DFT results

## Al₅W (P6₃22), V_Al-Nᵢ, Al vacancy at the 6g site
PBEsol results
remark: not checked against measurements; probably only metastable against splitting into two defects
formation energy relative to that of N's most stable site (extreme Al-rich limit, where a native defect costs no energy): 2.10 eV
formation energy relative to that of N's most stable site (extreme W-rich limit, where a native defect costs no energy): 1.61 eV
formation energy relative to that of N's most stable site (chemical potentials midway between their two extremes): 1.86 eV